First-principles data

Q: What does r2SCAN give for AuAg4Sn [C2/m]?
A: The avg. NN distance at the Au site (12 neighbors) is 2.953 Å.